Computed values

We ran HSE06 on a neutral Rb vacancy in RbAgI2 in I-4m2 (36-atom cell) and found that its calculated widest gap near the Fermi level is 3.282 eV and its calculated gap between filled and empty levels is 0.000 eV. When a (11-20)-oriented surface of Mg₄PtSi₂ in R-3m (11.0 Å thick film) is calculated with HSE06 (remark: doubtful: it includes the strain energy of another functional's geometry), the surface energy is 0.94 J/m². When HfZrIr2W2 in Imm2 is calculated with HSE06, the density of states within about 0.4 eV of the Fermi level is 0.605 states/eV per atom, the shear modulus (Hill average) is 105.0 GPa, the Young's modulus (Hill average) is 276.8 GPa, the highest zone-centre vibration of the computed cell is 250.5 cm⁻¹, the Poisson's ratio (Hill average) is 0.319 and the longitudinal speed of sound in a polycrystal is 4.919 km/s. We ran SOGGA on a neutral zirconium-site vacancy in Hf₃Zr₃NiSb₂ in P31m (27-atom host supercell, chemical potentials taken from the elemental phases) (remark: doubtful: it includes the strain energy of another functional's geometry) and found that its defect formation energy is 3.46 eV. We ran PBEsol on a neutral rubidium-site vacancy (site 2 of 3) in Rb₃KCu₂P₂ in Pm (32-atom host supercell, chemical potentials taken from the elemental phases) and found that its defect formation energy is 0.94 eV. We ran r2SCAN on Ca2Zn3GaGe4 in C222 and found that its lattice constant a is 6.146 Å, its lattice constant b is 6.153 Å and its lattice constant c is 10.37 Å. We ran GAM on a (110)-oriented surface of AgInSn in F-43m (9.3 Å thick film) and found that its density of states within about 0.2 eV of the Fermi level is 0.354 states/eV per atom. When a two-dimensional (2D) nanosheet of In₂SiS₃ in P-1 (1-layer slab) is calculated with LDA (remark: doubtful: it includes the strain energy of another functional's geometry), the energy of formation is -0.47 eV per atom.